free pair of neutral technetium and bismuth atoms, lowest electronic state found, relative to the separated-atom limit / scalar-relativistic Hartree-Fock (remark: not checked against measurements) / pair potential V(r) at r = 0.4 Å 8074.7 eV / pair potential V(r) at r = 0.45 Å 5648.4 eV / pair potential V(r) at r = 0.5 Å 4069.5 eV / pair potential V(r) at r = 0.6 Å 2270.2 eV / pair potential V(r) at r = 0.7 Å 1323.9 eV / pair potential V(r) at r = 0.8 Å 788.5 eV
an isolated pair of neutral O and Bi atoms, lowest electronic state found, relative to the separate atoms / scalar-relativistic PBE0 (remark: not checked against measurements; lacks spin-orbit coupling, which matters here) / pair potential V(r) at r = 0.9 Å 133.0 eV / pair potential V(r) at r = 1 Å 83.31 eV / pair potential V(r) at r = 1.1 Å 51.26 eV / pair potential V(r) at r = 1.2 Å 29.75 eV / pair potential V(r) at r = 1.3 Å 16.01 eV / pair potential V(r) at r = 1.4 Å 7.421 eV
free pair of neutral magnesium and rubidium atoms, lowest electronic state found, relative to the separated-atom limit / scalar-relativistic Hartree-Fock (remark: not checked against measurements) / pair potential V(r) at r = 1.8 Å 8.610 eV / pair potential V(r) at r = 2 Å 5.548 eV / pair potential V(r) at r = 2.2 Å 3.793 eV / pair potential V(r) at r = 2.4 Å 2.679 eV / pair potential V(r) at r = 2.6 Å 1.874 eV / pair potential V(r) at r = 2.8 Å 1.270 eV
free pair of neutral chlorine and yttrium atoms, lowest electronic state found, relative to the separated-atom limit / scalar-relativistic LDA (remark: not checked against measurements) / pair potential V(r) at r = 1.8 Å -1.341 eV / pair potential V(r) at r = 2 Å -4.637 eV / pair potential V(r) at r = 2.2 Å -5.821 eV
an isolated pair of neutral Mg and Fe atoms, lowest electronic state found, relative to the separate atoms / scalar-relativistic LDA (remark: not checked against measurements) / pair potential V(r) at r = 1 Å 53.24 eV / pair potential V(r) at r = 1.1 Å 33.19 eV / pair potential V(r) at r = 1.2 Å 21.01 eV / pair potential V(r) at r = 1.3 Å 13.50 eV / pair potential V(r) at r = 1.4 Å 8.848 eV / pair potential V(r) at r = 1.5 Å 5.861 eV
free pair of neutral lithium and ruthenium atoms, lowest electronic state found, relative to the separated-atom limit / scalar-relativistic r2SCAN (remark: not checked against measurements) / pair potential V(r) at r = 0.35 Å 803.2 eV / pair potential V(r) at r = 0.4 Å 565.9 eV / pair potential V(r) at r = 0.45 Å 406.1 eV / pair potential V(r) at r = 0.5 Å 297.2 eV / pair potential V(r) at r = 0.6 Å 168.2 eV / pair potential V(r) at r = 0.7 Å 100.4 eV
free pair of neutral iridium and lead atoms, lowest electronic state found, relative to the separated-atom limit / scalar-relativistic PBE0 (remark: not checked against measurements) / pair potential V(r) at r = 1 Å 373.9 eV / pair potential V(r) at r = 1.1 Å 239.4 eV
free pair of neutral chromium and cesium atoms, lowest electronic state found, relative to the separated-atom limit / scalar-relativistic CCSD(T) (remark: not checked against measurements) / pair potential V(r) at r = 1 Å 173.5 eV / pair potential V(r) at r = 1.1 Å 113.7 eV / pair potential V(r) at r = 1.2 Å 76.82 eV / pair potential V(r) at r = 1.3 Å 51.98 eV / pair potential V(r) at r = 1.4 Å 35.21 eV / pair potential V(r) at r = 1.6 Å 16.78 eV